Calculated properties

Al(CH3)Br2(ads) → Al(CH3)Br(ads) + Br(ads) on the Mo(321) surface by r2SCAN+rVV10//rev-vdW-DF2 (remark: the same calculation in rev-vdW-DF2 missed its lab check; no saddle, as the path falls straight to the products; a reactant or product has no intact minimum; further bonds break past the saddle) -> energy of the highest point on the proposed path relative to the gas-phase reactant -3.57 eV
reaction Ni(iPr-amd)2* → Ni(iPr-amd)* + iPr-amd* on Al/Ni-terminated NiAl(110) precovered with 0.6 iPr-amd per nm², 1.64 nm² cell, iPr-amd: N,N'-diisopropylacetamidinate by rev-vdW-DF2 (remark: this method missed its lab check on clean surfaces' barriers; the barrier may be far too high, as the top wasn't joined to the reactant; any barrier to entering the layer is left out; no saddle, as the path falls straight to the products) -> energy of the highest point on the proposed path relative to the gas-phase reactant -0.80 eV
elementary step O2* → 2O* on Ru(0001) in the presence of 5.9 C2H5* per nm², 1.02 nm² of surface per periodic cell by r2SCAN+rVV10//rev-vdW-DF2 (remark: the same calculation in rev-vdW-DF2 missed its lab check on clean surfaces' barriers; any barrier to entering the layer is left out; no saddle was found on the path; the top lies below the separated reactants or products) -> energy of the highest point on the proposed path relative to the gas-phase reactant -1.82 eV
RhCl(CO)2* → Rh(CO)2* + Cl* on Rh(111) with 6.0 × 10¹⁴ Cl atoms/cm² present beforehand, 1.01 nm² of surface per periodic cell by r2SCAN+rVV10//rev-vdW-DF2 (remark: the same calculation in rev-vdW-DF2 missed its lab check on clean surfaces' barriers; any barrier to entering the layer is left out; no saddle, and the path may rise further; the slab's lower magnetic state isn't used) -> energy of the highest point on the proposed path relative to the gas-phase reactant -0.22 eV
WOI4(ads) → WI4(ads) + O(ads) on the W(110) surface by RPBE//rev-vdW-DF2 (remark: no saddle, as the path falls straight to the products; a reactant or product has no intact minimum; further bonds break past the saddle) -> energy of the highest point on the proposed path relative to the gas-phase reactant -4.80 eV
H2 dissociation (H2* → 2 H*) on Ir(111) with 3.1 preadsorbed acac ligands per nm², 1.61 nm² cell, acac: acetylacetonate by rev-vdW-DF2 (remark: this method missed its lab check on clean surfaces' barriers; the layer has a lower arrangement that the search missed; the search may have missed a lower arrangement of the layer; no saddle, as the path falls straight to the products; the top lies below the separated reactants or products) -> energy of the highest point on the proposed path relative to the gas-phase reactant -0.14 eV
reaction Ti(N(CH3)2)3(Cp)* → Ti(cyclo[CCHCHCHCH])(N(CH3)2)3* + H* on Si-terminated C54-TiSi2(111) by RPBE//rev-vdW-DF2 (remark: the surface itself rearranges; no saddle, as the path falls straight to the products) -> energy of the highest point on the proposed path relative to the gas-phase reactant 1.84 eV
Al(C2H5)2Br(a) → Al(C2H5)Br(a) + C2H5(a) at the Al-terminated Al3Ti(110) surface by optB88-vdW//rev-vdW-DF2 (remark: the same calculation in rev-vdW-DF2 missed its lab check; no saddle, as the path falls straight to the products; a reactant or product has no intact minimum) -> energy of the highest point on the proposed path relative to the gas-phase reactant -1.42 eV